Calculated properties

interstitial H in amorphous In-Ga-Zn oxide (In:Ga:Zn = 1:4:1), 174-atom sample no. 5, Fermi level at the conduction band minimum, against ½H2; HSE06 (relaxed in HSE06) (remark: a learned potential made the glass; the activation energy is too high, to judge by measurements); formation plus migration energy for long-range diffusion, from the lowest-energy site, charge state +1: 0.60 eV
C_i near the a-Al₂O₃/a-InGaZn₄O₇ interface, 2.0 Å into the amorphous Al2O3 from interface 2, bonded to 1 Al + 2 O at charge +2, bonded to 2 Al + 1 O at charge 0; TASK (remark: one site in one model; shallow levels aren't counted; includes a wider rearrangement of the stack); lowest-formation-energy charge state across the whole amorphous InGaZn₄O₇ band gap: 2 e
Si₃H₈ on Ni/Si-terminated NiSi(111) with 1.7 preadsorbed CH₂CHCH₂ per nm², 1.16 nm² cell; rev-vdW-DF2 (remark: this method missed its lab check on clean surfaces; an adsorbed state may be short-lived); change in adsorption energy relative to the clean surface (positive = weaker binding): -0.03 eV
monoclinic zirconium oxide, niobium–hafnium defect pair (Nb_Zr–Hf_Zr), charge -1, spin 1, about C1 symmetry, nucleus: O with 2 Zr at 2.01 to 2.09 Å and 1 Nb at 2.14 Å, 2.14 Å from the atom with the most spin; r²SCAN on HSE06 geometries (remark: in a test radical the isotropic part was over 25% off the all-electron value); ¹⁷O A_iso: -0.42 MHz; uniaxial hyperfine constant b of the oxygen-17 nucleus (A∥ = a + 2b): -1.18 MHz
TiN/Al₀.₆₇Sc₀.₃₃N/TiN stack in short circuit ((0001)-oriented wurtzite film, Ti-terminated (111) electrodes), 8 cation planes thick, ordered alloy with zigzag chains of the rarer cation, rock-salt TiN strained to fit the film, single domain, with Y in place of all the outermost cations at its top interface, at the top electrode; PBEsol on r²SCAN+rVV10 geometries (remark: the same calculation in r2SCAN+rVV10 missed its lab check; the electrode is strained by up to 5.6%; an interface reacted; carriers spilled into the film in r2SCAN+rVV10, so barriers and fields reflect a pinned band edge, not the interface; includes any change in the interface's bonding); change in electron barrier height on polarisation reversal (pointing away from the electrode minus towards it): -1.55 eV
α-cristobalite SiO₂(101) with a single-silanol density of 4.9 nm⁻², band of the O-H stretch of hydrogen-bonded OH bonded to Si (2 modes per cell) at the reacting site before the step Hf-O-H* + SiH(NMe2)3 → Hf-O-SiH(NMe2)2* + HNMe2 (earlier: HfCl4 binds at O-H and loses Cl as HCl, then H2O replaces the grafted group's Cl with OH, releasing HCl (three times)), 1.6 nm² cell; rev-vdW-DF2 (remark: such values missed their lab check in r2SCAN+rVV10); harmonic band position averaged over modes with intensities as weights: 3206 1/cm
aluminium nitride, antimony-on-nitrogen substitution (Sb_N), net spin 0 μB at charge 0 and 1 μB at charge -1; DD-r²SCAN (remark: from an extrapolated curve; such barriers missed their lab check, and real ones can be far lower); activation barrier for capture of an electron at charge 0, Marcus model: 0.10 eV
pristine Ni(111), ordered monolayer of the alcohol C10H5F17O (R-OH → RO* + ½ H2, R = 1H,1H,2H,2H-perfluorodecyl), 2.4 molecules per nm², 1 per cell; rev-vdW-DF2; number of gauche dihedrals in the tail chains: 0 per cell; average number of bonds formed with the substrate: 3 per molecule; mean O_ads–Ni_surf bond length: 1.96 Å